Calculated properties

1. gaseous HOI, name: hypoiodous acid: binary-encounter-Bethe (BEB) theory on Hartree-Fock orbitals with an ωB97M-V threshold (remark: this method missed its lab check) peak total electron-impact ionization cross section 6.73 Å²
2. wurtzite AlN (space group P63mc, hexagonal), Zn substitutional on Al, charge +1, spin 1, about Cs symmetry, nucleus: Al with 4 N at 1.87 to 1.90 Å, 1.9 Å from the atom with the most spin, mean of 2 alike: r²SCAN on HSE06 geometries quadrupole coupling eQVzz/h of ²⁷Al 3.22 MHz, net spin on the atom (in its Voronoi cell) -0.002 electrons
3. the gas-phase protolysis Ru(CH3)Cp(CO)2 + HCOOH → Ru(HCOO)Cp(CO)2 + CH4: ωB97M-V//ωB97X-D3(BJ) (remark: this method missed its lab check on activation energies; one step's saddle wasn't found in DFT) transition-state enthalpy at 298 K (relative to the separated reactants, singlet path, step 1 of 2) 102.9 kJ/mol
4. amorphous mixed oxide of indium, gallium and zinc in the atomic proportions 1:1:2, O atom (neighbours Ga at 1.91 Å (which has 4 O), Ga at 1.98 Å (4 O), In at 2.19 Å (5 O), In at 2.26 Å (6 O); 2.0 Å from the defect) at an O vacancy (charge +2; the missing O was bonded to 1 In and 2 Ga; nearest metals Ga at 1.8 Å, In at 2.4 Å, Ga at 2.7 Å, Ga at 3.2 Å and In at 3.6 Å), 1 eV broadening, energy scale calibrated to ZnO's measured peak: r²SCAN with half a core hole (remark: such values missed their lab check; a learned potential made the glass) onset of the O K-edge absorption (where the cross-section reaches 0.25 Mb) 532.69 eV, centroid of the O K-edge absorption (over 528 to 548 eV) 538.84 eV, peak energy of the O K-edge absorption (1st of 4 peaks) 534.4 eV, peak energy of the O K-edge absorption (2nd of 4 peaks) 538.2 eV, peak energy of the O K-edge absorption (3rd of 4 peaks) 541.4 eV, peak energy of the O K-edge absorption (4th of 4 peaks) 546.0 eV